{"formula": "YAlO3", "sg": "R-3c", "case": "(11-20) surface, 10.6 Å film", "xc": "LDA", "VBM depth below vacuum [eV]": 6.8}
{"formula": "hexagonal diamond elemental tin(0001)", "case": "H-passivated thin film, t = 7.7 Å", "xc": "RPBE", "VBM depth below vacuum [eV]": 4.6}
{"formula": "ordered Sc0.75In0.25N(010)", "sg": "No. 12", "case": "6.4 Å thick film", "xc": "GGA-PBE", "VBM depth below vacuum [eV]": 4.2}
{"formula": "In2BAs3(11-20)", "sg": "No. 156", "case": "4.1 Å thick film", "xc": "PBE+D3(BJ)", "VBM depth below vacuum [eV]": 5.3}
{"formula": "ordered Cd0.5Hg0.5Se(11-20)", "sg": "No. 156", "case": "8.7 Å thick film", "xc": "GGA-PBE", "VBM depth below vacuum [eV]": 5.5}
{"formula": "ordered Cd0.5Mg0.5S0.5Se0.5(11-20)", "sg": "No. 156", "case": "8.3 Å thick film", "xc": "HSE06@PBE", "VBM depth below vacuum [eV]": 6.9}
{"formula": "HgGeCl6", "case": "nanosheet", "xc": "GGA-PBEsol", "VBM depth below vacuum [eV]": 7.5}
{"formula": "CsKBr2", "sg": "R-3m", "case": "(11-20) surface, 5.0 Å film", "xc": "WC", "VBM depth below vacuum [eV]": 5.7}